Computed values

## SnPtS4 [C2/m], sheet, 4 layers
PBE+D3(BJ) results
mean nearest-neighbour distance: 2.427 Å
thickness between the outermost atoms: 19.09 Å
average spacing between neighboring layers: 5.423 Å

## rhombohedral Bi [R-3m], (0001) surface plane, t_film = 11.5 Å
LDA results
mean nearest-neighbour distance: 3.048 Å
slab thickness between the outermost nuclei: 9.359 Å
minimum nearest-neighbour distance: 3.047 Å

## Co2RhRu2 [R3m], (11-20) surface plane, t_film = 7.8 Å
PBEsol results
mean nearest-neighbour distance: 2.447 Å
slab thickness between the outermost nuclei: 6.488 Å
minimum nearest-neighbour distance: 2.379 Å

## Ag2Y [I4/mmm], (100) surface plane, t_film = 7.3 Å
LDA results
mean nearest-neighbour distance: 2.857 Å
slab thickness between the outermost nuclei: 5.472 Å
minimum nearest-neighbour distance: 2.829 Å

## InAlSb2 [P3m1], (11-20) surface, 8.9 Å film
PBEsol results
mean nearest-neighbour distance: 2.697 Å
slab thickness between the outermost nuclei: 7.523 Å
minimum nearest-neighbour distance: 2.641 Å

## rock salt SeSn, (110) surface plane, t_film = 6.3 Å
PBEsol results
mean nearest-neighbour distance: 2.890 Å
slab thickness between the outermost nuclei: 4.062 Å
minimum nearest-neighbour distance: 2.857 Å

## AgAs2CuS2 [Pmn2_1], (100) surface plane, t_film = 3.9 Å
PBE results
mean nearest-neighbour distance: 2.277 Å
slab thickness between the outermost nuclei: 2.555 Å
minimum nearest-neighbour distance: 2.209 Å

## AlAsCuI [R3m], 2D slab, 2-layer
PBE+D3(BJ) results
mean nearest-neighbour distance: 2.499 Å
thickness between the outermost atoms: 11.14 Å
average spacing between neighboring layers: 6.974 Å

## Pb3S2Se [Immm], (001) surface, 12.7 Å film
PBEsol results
mean nearest-neighbour distance: 2.791 Å
slab thickness between the outermost nuclei: 10.59 Å
minimum nearest-neighbour distance: 2.757 Å

## 2H graphite (C), 2D slab, 3-layer
rev-vdW-DF2 results
mean nearest-neighbour distance: 1.423 Å
thickness between the outermost atoms: 6.652 Å
average spacing between neighboring layers: 3.325 Å

## YIrCoSi2 [I-4m2], (100) surface, 6.0 Å film
PBE results
mean nearest-neighbour distance: 2.446 Å
slab thickness between the outermost nuclei: 4.175 Å
minimum nearest-neighbour distance: 2.274 Å

## Ga2TeSe [R3m], sheet, 4 layers
PBE+D3(BJ) results
mean nearest-neighbour distance: 2.518 Å
thickness between the outermost atoms: 29.17 Å
average spacing between neighboring layers: 8.085 Å

## GeN4Si2 [P2_1/m], (010) surface plane, t_film = 7.4 Å
LDA results
mean nearest-neighbour distance: 1.703 Å
slab thickness between the outermost nuclei: 6.491 Å
minimum nearest-neighbour distance: 1.605 Å

## GeSiTi2 [C2/m], (100) surface plane, t_film = 8.7 Å
r2SCAN results
mean nearest-neighbour distance: 2.625 Å
slab thickness between the outermost nuclei: 6.781 Å
minimum nearest-neighbour distance: 2.609 Å

## CSnTeZn [R3m], (11-20) surface plane, t_film = 7.6 Å
PBEsol results
mean nearest-neighbour distance: 2.171 Å
slab thickness between the outermost nuclei: 6.934 Å
minimum nearest-neighbour distance: 1.946 Å

## rock salt PSc [Fm-3m], (110) surface plane, t_film = 9.3 Å
PBEsol results
mean nearest-neighbour distance: 2.584 Å
slab thickness between the outermost nuclei: 7.691 Å
minimum nearest-neighbour distance: 2.514 Å